AuNiAl4 (Cccm) was studied in PET-OMat-S (machine-learned potential), where its arithmetic mean of the Voigt and Reuss shear moduli equals 24.74 GPa and its Young's modulus E in the Hill approximation equals 68.98 GPa. lutetium zinc sulfide (Lu2ZnS4) (Fd-3m) (lattice fixed to that of Lu2CdS4) was studied in PET-OMat-S+D3(BJ) (machine-learned potential), where its arithmetic mean of the Voigt and Reuss shear moduli equals 30.77 GPa, its Young's modulus E in the Hill approximation equals 76.83 GPa, its single-crystal elastic constant C11 equals 84.62 GPa, its single-crystal elastic constant C12 equals 34.00 GPa, its single-crystal elastic constant C44 equals 35.06 GPa and its isotropic Poisson ratio (VRH) equals 0.248. ScBi2FeO6 (R3) was studied in SevenNet-l3i5 (machine-learned potential), where its arithmetic mean of the Voigt and Reuss shear moduli equals 45.70 GPa, its Young's modulus E in the Hill approximation equals 119.5 GPa, its single-crystal elastic constant C11 equals 200.8 GPa, its single-crystal elastic constant C12 equals 109.1 GPa, its single-crystal elastic constant C13 equals 56.29 GPa and its single-crystal elastic constant C33 equals 131.3 GPa. Within LDA, Cd2ZnF6 (P-3m1) is found to have an arithmetic mean of the Voigt and Reuss shear moduli of 29.00 GPa, a Young's modulus E in the Hill approximation of 81.16 GPa, a single-crystal elastic constant C11 of 164.8 GPa, a single-crystal elastic constant C12 of 115.3 GPa and a single-crystal elastic constant C13 of 119.5 GPa. Within SevenNet-0+D3(BJ) (machine-learned potential), scandium aluminum oxide (ScAlO3) (C2/m) is found to have an arithmetic mean of the Voigt and Reuss shear moduli of 69.81 GPa, a Young's modulus E in the Hill approximation of 181.2 GPa, an isotropic Poisson ratio (VRH) of 0.298, a longitudinal wave speed cL in a polycrystal of 8.309 km s⁻¹, a transverse wave speed cT in a polycrystalline solid of 4.456 km s⁻¹ and a Debye temperature derived from elastic moduli of 659.6 K. When ScAlO3 (Pnma) is measured, the longitudinal speed of sound is 9.25 km/s (polycrystal, bulk density 4.15 g/cm3). When ScAlO3 (perovskite, Pnma) is measured, the shear modulus is 140 GPa (isotropic aggregate) and the transverse speed of sound is 5.72 km/s (isotropic aggregate). ordered Mg0.75Cd0.25Te (P-43m) was studied in PET-MAD-S 1.6 (machine-learned potential), where its arithmetic mean of the Voigt and Reuss shear moduli equals 11.50 GPa, its Young's modulus E in the Hill approximation equals 31.17 GPa, its single-crystal elastic constant C11 equals 44.34 GPa, its single-crystal elastic constant C12 equals 31.58 GPa, its single-crystal elastic constant C44 equals 17.06 GPa and its isotropic Poisson ratio (VRH) equals 0.355. Within PET-MAD-S 1.6 (machine-learned potential), AgCuIn4 intermetallic (I422) is found to have an arithmetic mean of the Voigt and Reuss shear moduli of 14.06 GPa, a Young's modulus E in the Hill approximation of 39.13 GPa, a single-crystal elastic constant C11 of 84.92 GPa, a single-crystal elastic constant C12 of 45.77 GPa, a single-crystal elastic constant C13 of 47.98 GPa and a single-crystal elastic constant C33 of 89.51 GPa. Within PET-OMAD-S (machine-learned potential), Ta2GeC (Immm) is found to have an arithmetic mean of the Voigt and Reuss shear moduli of 76.48 GPa, a Young's modulus E in the Hill approximation of 200.7 GPa, an isotropic Poisson ratio (VRH) of 0.312, a longitudinal wave speed cL in a polycrystal of 4.698 km s⁻¹, a transverse wave speed cT in a polycrystalline solid of 2.457 km s⁻¹ and a Debye temperature derived from elastic moduli of 334.5 K.